Simulation summary

Fr4Zn2Cd2SbAs3 (space group Imm2)
functional: PBEsol
theoretical band gap: 0.00 eV

AlTeBr (space group No. 2)
functional: LDA
theoretical band gap: 1.92 eV

LiCdBO3 (space group No. 2), (001)-oriented surface, film thickness 11.0 Å
functional: r2SCAN
theoretical band gap: 3.21 eV

Sc12SbAsSe10 (space group No. 12)
functional: mBEEF
theoretical band gap: 0.00 eV